DFT results

| Formula | System | Method | Distance between cobalt and the coordinating oxygen of the ligand [Å] | d_min(Co–OH2) [Å] | Longest Co–O(aqua) distance [Å] |
|---|---|---|---|---|---|
| neutral complex [Co(HO2)2(H2O)3] in water | trigonal bipyramidal, quartet, ligand bound by 2 O, protonated at O ×2; ligand, in any protonation state: peroxide | B3LYP-D4/C-PCM with no outer waters | 1.927 | 2.074 | 2.208 |
| neutral complex [Co(SO3)(H2O)5] in water | octahedral, quartet, ligand bound by 1 O; ligand, in any protonation state: sulfite | B3LYP-D4/C-PCM with no outer waters | 2.072 | 2.128 | 2.154 |